DFT (PBEsol) run on aluminum monoselenide, two-dimensional (2D) nanosheet, -1% biaxial strain in its plane finished: ionization potential (IP) = 6.0 eV
PET-OMat-S (machine-learned potential) run on tetragonal Sc₂Ni₄AlSi₃ (P4̄m2) finished: elastic constant C44 = 65.33 GPa, Hill-averaged Poisson ratio = 0.335, longitudinal wave velocity of the polycrystalline aggregate = 6.367 km s⁻¹, speed of sound (shear waves, polycrystal) = 3.174 km s⁻¹, Debye characteristic temperature from elastic data = 438.5 K
DD-RSH-CAM run on rhombohedral CdZn₆Se₇ (R3m), -0.75% biaxial strain in the (0001) plane finished: calculated lowest direct band-gap energy E_dir = 2.203 eV
DFT (PBEsol) run on rhombohedral RbPrSe₂ (R3̄m), at 2 GPa finished: volume change = -4.767 %